First-principles data

* Sn₃AgAu₄Sr₂ (space group P-4m2), neutral gold-on-tin antisite (4-fold site), 30-atom supercell: DFT-r2SCAN average DOS within approximately ±0.4 eV of the Fermi level 0.373 states/eV per atom
* Zr3InC (space group Pm-3m), Nb substituting for Zr, 16.7% Nb: DFT-PBEsol average DOS within approximately ±0.4 eV of the Fermi level 0.585 states/eV per atom
* ordered Ge₀.₅Si₃Sn₀.₅C₃ (space group Cm), neutral silicon monovacancy (site 2 of 6), 28-atom supercell: r2SCAN+SOC average DOS within approximately ±0.4 eV of the Fermi level 0.030 states/eV per atom
* CoZr₆As₂ (space group P31m), neutral arsenic monovacancy, 27-atom supercell: DFT-r2SCAN average DOS within approximately ±0.4 eV of the Fermi level 0.914 states/eV per atom
* Ir₃Ca₅O₁₂ (space group P-62m), chlorine at the oxygen position (4-fold site), substituted fraction x = 1/24: DFT (LDA) average DOS within approximately ±0.4 eV of the Fermi level 0.536 states/eV per atom
* perovskite AlTi₃C, gallium at the titanium position, substituted fraction x = 1/24: r2SCAN+SOC average DOS within approximately ±0.4 eV of the Fermi level 0.636 states/eV per atom
* InPd₆Fe (space group P4/mmm): OFR2 average DOS within approximately ±0.4 eV of the Fermi level 0.756 states/eV per atom, spin polarization P close to the Fermi level -14.71 %, largest local magnetic moment (spin contribution) 3.305 μB
* Hf2Ti2N (space group Cmmm): WC average DOS within approximately ±0.4 eV of the Fermi level 0.860 states/eV per atom
* Al₃FeZr₂ (space group R-3m), neutral zirconium-on-iron antisite, 24-atom supercell: DFT-PBEsol average DOS within approximately ±0.4 eV of the Fermi level 0.912 states/eV per atom, largest local magnetic moment (spin contribution) 1.373 μB
* V2Pd (space group Fd-3m): DFT-r2SCAN average DOS within approximately ±0.4 eV of the Fermi level 0.902 states/eV per atom
* YTiCu5Pd (space group Pmm2): HSE12s average DOS within approximately ±0.4 eV of the Fermi level 0.462 states/eV per atom, energy relative to the composition-weighted average of YTiPd₆ and YTiCu₆ in their Pmm2 forms -36.46 meV per atom
* Cr₄ZnCuS₈ (space group I-4m2), neutral copper self-interstitial, 28-atom supercell: DFT-HSE06 average DOS within approximately ±0.4 eV of the Fermi level 0.171 states/eV per atom, spin polarization P close to the Fermi level 67.41 %, total magnetization of the cell 23.03 μB, largest local magnetic moment (spin contribution) 2.945 μB
* Y2GaTe (space group R-3m), Sc substituting for Y, 1 in 14: r2SCAN+SOC average DOS within approximately ±0.4 eV of the Fermi level 0.433 states/eV per atom
* Pd₈Co (space group I4/mmm): DFT-r2SCAN average DOS within approximately ±0.4 eV of the Fermi level 0.995 states/eV per atom, spin polarization P close to the Fermi level -35.25 %, largest local magnetic moment (spin contribution) 2.322 μB
* Mg2PdBi (space group P4/mmm), neutral Pd-on-Bi antisite, 32-atom cell: DFT-HSE06 average DOS within approximately ±0.4 eV of the Fermi level 0.295 states/eV per atom
* Ni₄Ti₇La (space group Cm), two solute atoms near each other: DFT-PBEsol (remark: doubtful: it relaxed to a cell whose proportions differ from the given one's by over 8%) average DOS within approximately ±0.4 eV of the Fermi level 1.291 states/eV per atom, pair binding energy (negative = bound) -0.469 eV